Simulation summary

Crystal; Space group; Case; Method; Remark; Result
trigonal W₂C (ditungsten carbide); P3̄1m, trigonal; Te in dilute solid solution; r2SCAN meta-GGA; it replaces W; "dissolution energy at saturation 5.41 eV; ΔV on adding the solute 9.3 Å³ per solute atom"
ε-cobalt monosilicide; -; Fe in dilute solid solution; r2SCAN meta-GGA; it replaces Co; "dissolution energy at saturation 0.11 eV; ΔV on adding the solute 1.2 Å³ per solute atom; magnetic moment of the solute atom 1.0 μ_B"